Simulation summary

## FeNi3Rh2 intermetallic in C2/m
r2SCAN with spin–orbit coupling results
orbital magnetic moment of iron with spins along [0.06 0 1]: 0.072 Bohr magnetons
orbital magnetic moment of rhodium with spins along [0.06 0 1]: 0.040 Bohr magnetons
orbital magnetic moment of iron with spins along [1 0 −0.19]: 0.054 Bohr magnetons
orbital magnetic moment of rhodium with spins along [1 0 −0.19]: 0.043 Bohr magnetons

## Y2FeIr2 intermetallic in Immm
r2SCAN with spin–orbit coupling results
orbital magnetic moment of yttrium with spins along [0 1 −0.12]: 0.003 Bohr magnetons
orbital magnetic moment of iron with spins along [0 1 −0.12]: 0.059 Bohr magnetons
orbital magnetic moment of iridium with spins along [0 1 −0.12]: 0.042 Bohr magnetons
μ_orb of Y (spins ∥ a): -0.007 Bohr magnetons
μ_orb of Fe (spins ∥ a): 0.041 Bohr magnetons
μ_orb of Ir (spins ∥ a): 0.031 Bohr magnetons